{"formula": "Ca3Sr4Ba", "sg": "P4/nmm", "xc": "r2SCAN", "mean Bader charge (Ba) [e]": 0.39, "mean Bader charge (Sr) [e]": 0.40, "mean Bader charge (Ca) [e]": -0.66}
{"formula": "IrRuTi2", "sg": "P4/mmm", "xc": "r2SCAN", "reflectance (450 nm) [%]": 58, "reflectance (550 nm) [%]": 54, "reflectance (633 nm) [%]": 53, "reflectance (650 nm) [%]": 53}
{"formula": "Li3FeN2", "sg": "Ibam", "xc": "r2SCAN", "mean electron effective mass [m_e]": 4.70}
{"formula": "PdIrRh", "sg": "P-3m1", "xc": "r2SCAN", "bulk modulus [GPa]": 269}
{"formula": "AlAgSe2", "sg": "P4_2/m", "xc": "r2SCAN+rVV10", "hole mass (in the ab plane) [m_e]": 1.1, "hole mass (along c) [m_e]": 0.41}
{"formula": "ZnSb2O9P2", "sg": "P2_12_12_1", "xc": "r2SCAN", "formation energy [eV/atom]": -1.94}
{"formula": "Ni2KRb2F7", "sg": "I4/mmm", "xc": "HSE06", "computed band gap [eV]": 6.26}
{"formula": "Ba3PdSn2O9", "sg": "P-3m1", "xc": "r2SCAN", "gap slope with pressure [meV/GPa]": 26.0, "computed gap slope with log volume [eV]": -4.03, "computed least direct gap slope with log volume [eV]": -4.03, "hydrostatic bulk modulus [GPa]": 155}
{"formula": "InK4Br4Cl", "sg": "I4/m", "xc": "r2SCAN+rVV10", "electron mass (along c) [m_e]": 0.24}
{"formula": "PuNiK2O6", "sg": "I4/mmm", "xc": "r2SCAN+U", "hole mass (in the ab plane) [m_e]": 1.2}
{"formula": "HfSc", "sg": "Pmmn", "xc": "r2SCAN", "shear modulus [GPa]": 44.8, "Young's modulus [GPa]": 113, "Poisson ratio": 0.27, "density [g/cm³]": 7.98, "hydrostatic bulk modulus [GPa]": 80.7, "universal anisotropy index": 0.06}
{"formula": "NaFr2SbCl6", "sg": "Fm-3m", "xc": "r2SCAN+rVV10", "highest NQR line (Cl) [MHz]": 10.2}
{"formula": "Ti3Si2", "sg": "P4/mbm", "xc": "r2SCAN", "states at the Fermi level [per eV per atom]": 0.75}
{"formula": "Zn12Pd3Ni", "sg": "P4/mmm", "xc": "r2SCAN", "unscreened plasma energy of free electrons [eV]": 8.29, "least unscreened plasma energy over polarisations [eV]": 8.01, "lowest plasmon [eV]": 13.69, "plasmonic quality −ε1/ε2 at 633 nm": 0.61, "sunlight absorbed by an opaque piece [%]": 24, "daylight through a 10 nm film [%]": 34}
{"formula": "La3Rh2PtIn3", "sg": "P-62m", "xc": "r2SCAN", "absorption of a small sphere in water (400 to 700 nm) [μm²/μm³]": 16, "absorption of a small sphere in water (700 to 1350 nm) [μm²/μm³]": 6.5}
{"formula": "Pd5Ca4As5", "sg": "Cmcm", "xc": "r2SCAN", "volume [Å³/atom]": 20.4}
{"formula": "Pd4PtIn5", "sg": "P4/mmm", "xc": "r2SCAN", "interband ε2 (0.5 eV)": 19, "interband ε2 (0.75 eV)": 5.0, "interband ε2 (1 eV)": 2.4, "interband ε2 (1.25 eV)": 2.3, "interband ε2 (1.5 eV)": 2.7, "interband ε2 (2 eV)": 6.7}
{"formula": "CoCaSi", "sg": "P4/nmm", "xc": "r2SCAN+rVV10", "elastic constant (C11) [GPa]": 174, "elastic constant (C12) [GPa]": 44.8, "elastic constant (C13) [GPa]": 32.8, "elastic constant (C33) [GPa]": 27.8, "elastic constant (C44) [GPa]": 42.1, "elastic constant (C66) [GPa]": 87.2}
{"formula": "TaLi3O4", "sg": "I4/mmm", "xc": "r2SCAN", "hole mass (in the ab plane) [m_e]": 1.4, "hole mass (along c) [m_e]": 8.6}
{"formula": "Tl2NpO2F4", "sg": "C2/m", "xc": "r2SCAN", "magnetisation [T]": 0.073}
{"formula": "Sn3Mg4Ba2Ge", "sg": "P-4m2", "xc": "r2SCAN", "interband ε2 (3 eV)": 19, "interband ε2 (5 eV)": 4.9}
{"formula": "Sn5Ni5Ta4", "sg": "I-4", "case": "119Sn Mössbauer spectrum", "xc": "r2SCAN", "mean isomer shift against CaSnO3 or SnO2 [mm/s]": 1.52}
{"formula": "BiAmRu2O7", "sg": "Imma", "xc": "r2SCAN", "nearest neighbours (Ru–O) [Å]": 1.99, "nearest neighbours (Am–O) [Å]": 2.22, "nearest neighbours (Bi–O) [Å]": 2.25}
{"formula": "Pd3LaGe", "sg": "Cmcm", "xc": "r2SCAN", "absorption of a small sphere in water (400 to 700 nm) [μm²/μm³]": 17, "absorption of a small sphere in water (700 to 1350 nm) [μm²/μm³]": 5.3}